First-principles data

amorphous phase of InGaZnO$_4$ (270 K/ps quench), O atom (neighbours Zn at 1.84 Å (which has 3 O), Zn at 1.94 Å (5 O), In at 2.03 Å (6 O)), defect-free, quenched sample 3, 1 eV broadening, energy scale calibrated to ZnO's measured peak
functional: LAK with a full core hole on r²SCAN geometries
remark: such values missed their lab check; a learned potential made the glass
onset energy of the oxygen K-edge NEXAFS spectrum at the 0.25 Mb level: 531.32 eV
O K-edge XAS centroid (528–548 eV): 538.54 eV
energy of the 1st of 3 peaks in the oxygen K-edge X-ray absorption spectrum: 533.6 eV
E$_{peak}$ (O K-edge XAS, 2nd of 3 peaks): 537.7 eV
O K-edge absorption peak energy (3rd of 3 peaks): 541.0 eV